Calculated properties

Task: estimate the HSE06+D3(BJ) result for Sn2TiTe6 (C2/m) (remark: doubtful: it includes the strain energy of another functional's geometry).
Answer: formation energy -0.30 eV per atom

Task: estimate the DFT-LDA result for BaCdCu4O6 (Pmm2) (remark: doubtful: it includes the strain energy of another functional's geometry).
Answer: formation energy -1.24 eV per atom

Q: What does GGA-PBEsol give for MgSn$_{4}$Se$_{5}$ (R$\bar{3}$m)?
A: The formation energy is -0.58 eV per atom.

Q: What does GGA-PBEsol give for MnCrB$_{8}$ (P2/m)?
A: The formation energy is -0.34 eV per atom.

Task: estimate the HSE result for Ba$_{5}$Se$_{2}$S$_{2}$Te (Immm).
Answer: formation energy -2.22 eV per atom

Task: estimate the r2SCAN+rVV10 result for ReMo$_{2}$PtTe$_{8}$ (P2/m).
Answer: formation energy -0.03 eV per atom

Task: estimate the HSE result for B$_{5}$N$_{2}$PAs$_{2}$ (R3m) (remark: doubtful: it includes the strain energy of another functional's geometry).
Answer: formation energy -0.06 eV per atom

Q: What does rev-vdW-DF2 give for Pb$_{3}$Be$_{2}$S$_{5}$ (R3m)?
A: The formation energy is -0.67 eV per atom.

Q: What does GGA-PBEsol give for Fe$_{2}$PtCo$_{2}$Ni$_{2}$ (C2/m)?
A: The formation energy is -0.04 eV per atom.

Q: What does r²SCAN give for HfNb$_{2}$WC$_{4}$ (R3m)?
A: The formation energy is -0.61 eV per atom.

Task: estimate the GGA-PBEsol result for NbGaF$_{3}$ (Pm$\bar{3}$m).
Answer: formation energy -1.61 eV per atom

Q: What does BEEF-vdW give for Fe$_{5}$Zn$_{4}$Si (P4/mmm) (remark: doubtful: it includes the strain energy of another functional's geometry)?
A: The formation energy is -0.01 eV per atom.

Task: estimate the PET-MAD-S 1.6 (machine-learned potential) result for Cu$_{4}$Lu$_{4}$Se$_{7}$S (Imm2).
Answer: formation energy -1.16 eV per atom

Q: What does PET-OMAD-S (machine-learned potential) give for V$_{3}$Al (Cmcm)?
A: The formation energy is -0.13 eV per atom.

Task: estimate the GGA-PBEsol result for TiRhCu2Ni2 (Imm2).
Answer: formation energy -0.23 eV per atom

Q: What does MACE-MPA-0 (machine-learned potential) give for Nb$_{3}$TiSi$_{2}$Sn$_{2}$ (P$\bar{6}$m2)?
A: The formation energy is -0.26 eV per atom.